## K4SSe in C2/m
rVV10 results
average of the 3 shortest interatomic distances from the K site: 3.193 Å